At the SevenNet-0 (machine-learned potential) level, GdGaO3 [No. 12] (remark: doubtful: the cell and its end members may not have kept one structure) shows a ΔH_mix relative to Ga2O3 (C2/m) and Gd2O3 (C2/m) of 110.8 meV per atom.